oxygen interstitial close to the amorphous HfO2/amorphous Al2O3 interface (a-HfO2 side, 4.4 Å from interface 2, nearest neighbors 1 Hf and 2 O (q = +2), 3 Hf (q = -2)) was studied in HSE06 (remark: one site in one model; the glass itself may hold the carrier; this method missed its lab check; includes rebonding), where its vertical transition level relative to the a-HfO2 valence band maximum, q = +1 → 0 equals 2.58 eV, its E_relax after vertical transition (+1 → 0) equals 1.86 eV and its ΔQ = (Σ m_i ΔR_i²)^½ between charge states +1 and 0 equals 12.8 amu^½ Å.

Within HSE06, Si on Hf's site near the interface of amorphous HfO2 on amorphous SiO2 (0.3 Å into the amorphous HfO2 from interface 2, at a site bonded to 7 O) (remark: one site in one model; a metastable level; the glass itself may hold the carrier; not converged with the cell's size; this method missed its lab check) is found to have a vertical transition level relative to the a-HfO2 valence band maximum, q = -1 → 0 of 4.16 eV, an E_relax after vertical transition (-1 → 0) of 1.16 eV and a ΔQ = (Σ m_i ΔR_i²)^½ between charge states 0 and -1 of 5.0 amu^½ Å.